Calculated properties

DFT-PBEsol run on Ca2HFBr2 (space group P-4m2) (remark: doubtful: it relaxed to a cell whose proportions differ from the given one's by over 8%) finished: stiffness matrix element C13 = 15.05 GPa, stiffness matrix element C33 = 13.30 GPa, stiffness matrix element C44 = 15.52 GPa, Poisson's ratio (Hill) = 0.194, longitudinal sound velocity vl (polycrystalline) = 3.505 km/s, polycrystalline shear wave velocity = 2.160 km/s
AM05 run on LiAg2NbSe4 (space group P-42m) finished: stiffness matrix element C13 = 5.83 GPa, stiffness matrix element C33 = 28.43 GPa, stiffness matrix element C44 = 4.38 GPa, Poisson's ratio (Hill) = 0.295
DFT-r2SCAN run on Ca3AsBrCl2 (space group No. 123) finished: stiffness matrix element C13 = 13.34 GPa, stiffness matrix element C33 = 99.24 GPa, stiffness matrix element C44 = 20.91 GPa, Poisson's ratio (Hill) = 0.224, longitudinal sound velocity vl (polycrystalline) = 5.122 km/s, polycrystalline shear wave velocity = 3.054 km/s
AM05 run on K2Au (space group No. 191) finished: stiffness matrix element C13 = 6.10 GPa, stiffness matrix element C33 = 29.52 GPa, stiffness matrix element C44 = 2.74 GPa, Poisson's ratio (Hill) = 0.430
DFT-r2SCAN run on ZnAu (space group No. 123), using the TaAu cell parameters finished: stiffness matrix element C13 = 61.77 GPa, stiffness matrix element C33 = 74.58 GPa, stiffness matrix element C44 = 6.39 GPa, Poisson's ratio (Hill) = 0.436, longitudinal sound velocity vl (polycrystalline) = 2.618 km/s, polycrystalline shear wave velocity = 0.879 km/s
DFT-HSE06 run on Li2SiSeO6 (space group No. 146), using the Li2SiTeO6 cell parameters finished: stiffness matrix element C13 = -8.61 GPa, stiffness matrix element C33 = 66.41 GPa, stiffness matrix element C44 = 13.62 GPa, Poisson's ratio (Hill) = 0.216
DFT-PBEsol run on Ni7Cu2 (space group No. 162) finished: stiffness matrix element C13 = 125.2 GPa, stiffness matrix element C33 = 394.9 GPa, stiffness matrix element C44 = 77.95 GPa, largest single-site spin moment (m_max) = 0.563 μ_B, Poisson's ratio (Hill) = 0.310, longitudinal sound velocity vl (polycrystalline) = 6.017 km/s
WC run on InGa2Al3P6 (space group P3m1) finished: stiffness matrix element C13 = 42.60 GPa, stiffness matrix element C33 = 172.2 GPa, stiffness matrix element C44 = 34.78 GPa, Poisson's ratio (Hill) = 0.279, Vickers hardness (empirical model) = 6.508 GPa, longitudinal sound velocity vl (polycrystalline) = 6.443 km/s
DFT (LDA) run on Ba2PdTe (space group No. 166) finished: stiffness matrix element C13 = 31.79 GPa, stiffness matrix element C33 = 46.01 GPa, stiffness matrix element C44 = 27.60 GPa, Poisson's ratio (Hill) = 0.313, longitudinal sound velocity vl (polycrystalline) = 3.142 km/s, polycrystalline shear wave velocity = 1.639 km/s
DFT (LDA) run on LiMgBN2 (space group No. 119) finished: stiffness matrix element C13 = 67.14 GPa, stiffness matrix element C33 = 165.1 GPa, stiffness matrix element C44 = 6.89 GPa, Poisson's ratio (Hill) = 0.387, longitudinal sound velocity vl (polycrystalline) = 7.667 km/s, polycrystalline shear wave velocity = 3.293 km/s
DFT-HSE06 run on Sr2AuP (space group R3m), on the lattice of Ba2AuP finished: stiffness matrix element C13 = 1.56 GPa, stiffness matrix element C33 = 25.75 GPa, stiffness matrix element C44 = 1.80 GPa, Poisson's ratio (Hill) = 0.304
DFT-HSE06 run on Ca3SeTe2 (space group No. 164) finished: stiffness matrix element C13 = 27.72 GPa, stiffness matrix element C33 = 72.55 GPa, stiffness matrix element C44 = 33.66 GPa, Poisson's ratio (Hill) = 0.231, longitudinal sound velocity vl (polycrystalline) = 4.385 km/s, polycrystalline shear wave velocity = 2.595 km/s
DFT-r2SCAN run on Ti2CoAg (space group No. 139) (remark: doubtful) finished: stiffness matrix element C13 = 111.0 GPa, stiffness matrix element C33 = 150.9 GPa, stiffness matrix element C44 = 74.92 GPa, largest single-site spin moment (m_max) = 1.321 μ_B, Poisson's ratio (Hill) = 0.330, longitudinal sound velocity vl (polycrystalline) = 4.979 km/s
DFT-PBEsol run on Co2Pd2Fe (space group I4mm) finished: stiffness matrix element C13 = 185.0 GPa, stiffness matrix element C33 = 274.9 GPa, stiffness matrix element C44 = 110.1 GPa, largest single-site spin moment (m_max) = 2.826 μ_B, Poisson's ratio (Hill) = 0.328, longitudinal sound velocity vl (polycrystalline) = 5.570 km/s
DFT-r2SCAN run on RbAlSbH (space group No. 186) finished: stiffness matrix element C13 = 11.72 GPa, stiffness matrix element C33 = 43.02 GPa, stiffness matrix element C44 = 16.58 GPa, Poisson's ratio (Hill) = 0.229, longitudinal sound velocity vl (polycrystalline) = 3.909 km/s, polycrystalline shear wave velocity = 2.316 km/s
DFT-HSE06 run on Pt2NiSn (space group P4/mmm) finished: stiffness matrix element C13 = 168.5 GPa, stiffness matrix element C33 = 305.6 GPa, stiffness matrix element C44 = 82.95 GPa, Poisson's ratio (Hill) = 0.329, longitudinal sound velocity vl (polycrystalline) = 4.526 km/s, polycrystalline shear wave velocity = 2.288 km/s
DFT-PBEsol run on ordered Cs0.5Na0.5ZnP (space group No. 99) finished: stiffness matrix element C13 = 11.89 GPa, stiffness matrix element C33 = 29.61 GPa, stiffness matrix element C44 = 4.61 GPa, Poisson's ratio (Hill) = 0.296
DFT-PBEsol run on Mn2Co4AlSi (space group R-3m) finished: stiffness matrix element C13 = 117.8 GPa, stiffness matrix element C33 = 457.1 GPa, stiffness matrix element C44 = 102.2 GPa, largest single-site spin moment (m_max) = 2.736 μ_B, Poisson's ratio (Hill) = 0.281, longitudinal sound velocity vl (polycrystalline) = 7.139 km/s
rVV10 run on RePtSe2Te2 (space group No. 164) finished: stiffness matrix element C13 = 33.77 GPa, stiffness matrix element C33 = 45.80 GPa, stiffness matrix element C44 = 24.62 GPa, largest single-site spin moment (m_max) = 0.947 μ_B, Poisson's ratio (Hill) = 0.283
DFT-PBEsol run on Cs2AgCuTe2 (space group P-6m2) finished: stiffness matrix element C13 = 11.55 GPa, stiffness matrix element C33 = 37.44 GPa, stiffness matrix element C44 = 12.90 GPa, Poisson's ratio (Hill) = 0.266, longitudinal sound velocity vl (polycrystalline) = 3.014 km/s, polycrystalline shear wave velocity = 1.701 km/s
DFT-r2SCAN run on LiCoC2O6 (space group No. 148) finished: stiffness matrix element C13 = 31.76 GPa, stiffness matrix element C33 = 127.5 GPa, stiffness matrix element C44 = 34.53 GPa, Poisson's ratio (Hill) = 0.221, longitudinal sound velocity vl (polycrystalline) = 7.083 km/s, polycrystalline shear wave velocity = 4.238 km/s
DFT-PBEsol run on TlYbSe2 (space group P63/mmc) finished: stiffness matrix element C13 = 30.87 GPa, stiffness matrix element C33 = 86.98 GPa, stiffness matrix element C44 = 27.06 GPa, Poisson's ratio (Hill) = 0.266, longitudinal sound velocity vl (polycrystalline) = 3.129 km/s, polycrystalline shear wave velocity = 1.767 km/s
DFT-PBEsol run on Cu2CdSiSe4 (space group I-42m) finished: stiffness matrix element C13 = 58.63 GPa, stiffness matrix element C33 = 85.83 GPa, stiffness matrix element C44 = 35.01 GPa, Poisson's ratio (Hill) = 0.337, longitudinal sound velocity vl (polycrystalline) = 4.341 km/s, polycrystalline shear wave velocity = 2.153 km/s
DFT-PBEsol run on CuAlS2 (space group No. 84) finished: stiffness matrix element C13 = 3.99 GPa, stiffness matrix element C33 = 69.52 GPa, stiffness matrix element C44 = 3.45 GPa, Poisson's ratio (Hill) = 0.268, longitudinal sound velocity vl (polycrystalline) = 2.897 km/s, polycrystalline shear wave velocity = 1.630 km/s